DFT results

LiNbRuGe (lithium niobium ruthenium germanide) in F-43m; GAM; formation energy from the elements -0.3 eV/atom
intermetallic LaYCo in Immm; PET-OMat-S (machine-learned potential); formation energy from the elements -0.1 eV/atom
Mg2LaInSi in I4mm; SCAN (remark: doubtful: it includes the strain energy of another functional's geometry); formation energy from the elements -0.5 eV/atom
BaScIn2O6 (barium scandium indium oxide) in R-3; DFT-PBEsol; formation energy from the elements -2.1 eV/atom
Cu2CdSnSe4 (copper cadmium tin selenide) in Pmm2; DFT-HSE06 (remark: doubtful: it includes the strain energy of another functional's geometry); formation energy from the elements -0.5 eV/atom
ordered InP0.8As0.2 in R-3m; TM (remark: doubtful: it includes the strain energy of another functional's geometry); formation energy from the elements 0.0 eV/atom
In2GaP2As in Immm; MS2 (remark: doubtful: it includes the strain energy of another functional's geometry); formation energy from the elements 0.0 eV/atom
KWOsO6 (potassium tungsten osmium oxide) in P312; SCAN; formation energy from the elements -1.8 eV/atom
Co4IrPtNi2Al8 in Fmm2; DFT-PBEsol; formation energy from the elements -0.7 eV/atom
intermetallic PtNi7 in Cmmm; TM (remark: doubtful: it includes the strain energy of another functional's geometry); formation energy from the elements 0.0 eV/atom
C6Al2Cl10N2Se4 in P-1; rVV10; formation energy from the elements -0.6 eV/atom
Au2HgSiSe3Te in Cm; PET-MAD-S 1.6 (machine-learned potential) (remark: doubtful: it relaxed to a cell whose proportions differ from the given one's by over 8%); formation energy from the elements -0.2 eV/atom